We ran one-shot HSE06 on r²SCAN+rVV10 orbitals and geometries on a freestanding (1̄01)-oriented monoclinic HfO₂ (P21/c) thin film with a thickness of 8 cation layers (adsorbate density 1 HCl/35 Å² on each face) (remark: not checked against measurements) and found that its surface energy (mean of both faces, relative to the crystal and free HCl at 0 K) is 0.4 J/m2, its energy relative to the bulk monoclinic (P21/c) phase and free HCl at 0 K is 109.2 meV per cation and its energy change from the bare film (per HCl taken up, negative if favorable) is -2.315 eV.

We ran r²SCAN+rVV10 on a Pca2_1 Hf₀.₅Zr₀.₅O₂ (011) slab in vacuum (8 cation layers) (polar axis c, Hf and Zr in alternate planes, in-plane lattice relaxed, with areas as cut, with 1 × (OH⁻ added on the positive face and H⁺ added on the negative face) per 37 Å² cell) (remark: not checked against measurements) and found that its surface energy (mean of both faces, relative to the crystal and free H2O at 0 K) is 1.4 J/m2, its energy relative to the bulk monoclinic (P21/c) phase and free H2O at 0 K is 435.3 meV per cation and its energy of the crystal that it was cut from relative to the bulk monoclinic (P21/c) phase is 38.7 meV per cation.